Calculated properties

Ca₄IrGa [C2/c] / r²SCAN / wavelength (dip in reflectance) 410 nm / reflectance (dip in reflectance) 40 %
Sc₃S₄ [C2/m] / r²SCAN / wavelength (dip in reflectance) 720 nm / reflectance (dip in reflectance) 9 %
V₂Co₂Pd [P4/mbm] / r²SCAN / wavelength (dip in reflectance) 660 nm / reflectance (dip in reflectance) 59 %
CaY4Cu5 [P4/mmm] / r²SCAN / wavelength (dip in reflectance) 420 nm / reflectance (dip in reflectance) 31 %
CePt₃ [Pm3̄m] / r²SCAN / wavelength (dip in reflectance) 720 nm / reflectance (dip in reflectance) 45 %
Mg4PdSn2 [Cmmm] / r²SCAN / wavelength (dip in reflectance) 700 nm / reflectance (dip in reflectance) 53 %
PrPtSn [Pnma] / r²SCAN / wavelength (dip in reflectance) 410 nm / reflectance (dip in reflectance) 39 %
La4Au2In5 [P2/m] / r²SCAN / wavelength (dip in reflectance) 410 nm / reflectance (dip in reflectance) 45 %